Calculated properties

[r2SCAN+rVV10] CH2-bridged OSG (SiCOH) with CH2 at 25% of the bridging sites (modeled as Si32C16O48H32), reaction Si-O + CH3OH → Si-OCH3 + H-O of one molecule with one Si-O bond, saddle-point configuration for one bond chosen for a low-lying TS, originally 1.64 Å long, with target Si attached to 3 O and 1 C and departing O to 2 Si at 131° relative to the bond (remark: the glass is a bond-switching model; the highest of 2 saddles): distance from the attacked Si to the leaving O = 1.89 Å, distance from the attacked Si to the molecule's O = 1.82 Å, distance from the molecule's O to the transferred H = 1.46 Å, distance from the leaving O to the transferred H = 1.05 Å
[r2SCAN+rVV10] Hf2Si2O5N2 (amorphous), reaction Si-O + NH3 → Si-NH2 + H-O of one molecule with one Si-O bond, at one 1.65 Å bond picked as typical, with the attacked Si bonded to 2 O and 2 N, and the leaving O to 1 Si and 2 Hf at angles of 85° and 133° to the bond, with the molecule beside it, before it reacts (remark: a learned potential made the glass; other bonds change too): distance from the attacked Si to the leaving O = 1.68 Å, distance from the attacked Si to the molecule's N = 3.17 Å, distance from the molecule's N to the transferred H = 1.02 Å, distance from the leaving O to the transferred H = 2.39 Å
[r2SCAN+rVV10] Si4O5N2 (amorphous), reaction Si-O + HCl → Si-Cl + H-O of one molecule with one Si-O bond, saddle-point configuration for one bond chosen for a low-lying TS, originally 1.63 Å long, with target Si attached to 3 O and 1 N and departing O to 2 Si at 131° relative to the bond (remark: a learned potential made the glass; the attacked bond doesn't fully break): distance from the attacked Si to the leaving O = 1.75 Å, distance from the attacked Si to the molecule's Cl = 2.62 Å, distance from the molecule's Cl to the transferred H = 1.86 Å, distance from the leaving O to the transferred H = 1.04 Å
[r2SCAN+rVV10] ZrSiO4 (amorphous), reaction Si-O + NH3 → Si-NH2 + H-O of one molecule with one Si-O bond, in the final state of the reaction at Si in 4-fold O coordination, cleaving a typical 1.64 Å bond to O that linked 2 Si at an angle of 120° (remark: a learned potential made the glass; other bonds change too): distance from the attacked Si to the leaving O = 3.02 Å, distance from the attacked Si to the molecule's N = 1.76 Å, distance from the molecule's N to the transferred H = 3.30 Å, distance from the leaving O to the transferred H = 0.97 Å
[r2SCAN+rVV10] amorphous SiO2 of low density, reaction Si-O + HCl → Si-Cl + H-O of one molecule with one Si-O bond, at one 1.63 Å bond picked as typical, with the attacked Si bonded to 4 O, and the leaving O to 2 Si at an angle of 127° to the bond, in the product (remark: the glass is a bond-switching model): distance from the attacked Si to the leaving O = 4.02 Å, distance from the attacked Si to the molecule's Cl = 2.05 Å, distance from the molecule's Cl to the transferred H = 1.92 Å, distance from the leaving O to the transferred H = 0.97 Å
[r2SCAN+rVV10] Si40O40N18C10H14 model of amorphous SiOCN with 11 at.% hydrogen, reaction Si-O + CH3OH → Si-OCH3 + H-O of one molecule with one Si-O bond, in the reaction product, for a 1.62 Å bond chosen as representative, where the Si under attack was bound to 2 O and 2 N and the departing O to 2 Si at 130° to the bond (remark: the glass is a bond-switching model): distance from the attacked Si to the leaving O = 2.22 Å, distance from the attacked Si to the molecule's O = 1.65 Å, distance from the molecule's O to the transferred H = 3.19 Å, distance from the leaving O to the transferred H = 0.97 Å